Task: estimate the BEEF-vdW result for a neutral V_In center (site 4 of 5) in Pd₂Ni₂AgIn₅ (space group P3m1) (relative to the pure elements, supercell of 30 atoms).
Answer: defect formation energy 1.56 eV